Computed values

B2S2O9 (C2), at 1.5 GPa
functional: MS1
electron effective mass: 0.62 m_0

KTP-type RbTiPO5, at 5 gigapascals
functional: hybrid DFT (HSE06)
remark: doubtful
electron effective mass: 1.97 m_0

C3Br3N3 (C2/c), lattice parameters set to C3Cl3N3 values
functional: DFT (LDA)
electron effective mass: 1.53 m_0

C4H10Cl2N10Zn (C2/c), at 12 gigapascals
functional: DFT (r2SCAN)
remark: doubtful
electron effective mass: 4.06 m_0

C3H9ClSi (P21/m)
functional: DFT (LDA)
electron effective mass: 0.55 m_0

gallium tantalate (P1)
functional: SOGGA
electron effective mass: 2.69 m_0

BaPbCl4 (P4/mmm)
functional: DFT (LDA)
electron effective mass: 0.41 m_0

Bi2SbAsS6Se2 (P1)
functional: TASK
electron effective mass: 0.93 m_0